second intermediate in the aqueous oxidation of the Ge-Si bond of Ge(OH)3-SiH3 (a cluster model of SiGe) by H2O2 with HF, 3 further explicit waters, etchant at 1 mol/L, its parts already together, multistep oxidation; at this point: with the bond broken and nothing in its place
functional: B3LYP-D4/C-PCM
Ge–Si(leaving group) distance: 6.401 Å

TS3 for H2O-mediated Ge-Si bond rupture in Ge(SiH3)(OH)F-SiH3, a cluster representing SiGe, in aqueous solution, 3 further explicit waters, in pure water, associative path; at this point: 2 H transfers
functional: B3LYP-D4/C-PCM
Ge–Si(leaving group) distance: 4.107 Å
magnitude of the imaginary frequency ν‡: 916 cm^-1

intermediate that forms as HF cleaves the Ge–Si bond of an aqueous Ge(SiH3)(OH)2-SiH3 cluster representing SiGe, 2 further explicit waters, etchant at 1 mol/L, direct path with no adduct; at this point: with the bond broken and a new group on the center
functional: B3LYP-D4/C-PCM
Ge–Si(leaving group) distance: 4.117 Å
Ge–F bond distance (new bond): 1.792 Å
∠(new bond, bond to LG): 127 deg

transition state for aqueous cleavage of the Ge-Si bond in the GeH2(SiH3)-SiH3 cluster model of SiGe by HF2⁻, 2 further explicit waters, etchant at 1 mol/L, direct path with no adduct; at this point: Ge-F forms, Ge-Si breaks and H transfer
functional: B3LYP-D4/C-PCM
Ge–Si(leaving group) distance: 3.281 Å
magnitude of the imaginary frequency ν‡: 376 cm^-1
internuclear distance of the nascent Ge–F bond: 1.872 Å
angle between the forming bond and the leaving-group bond: 168 deg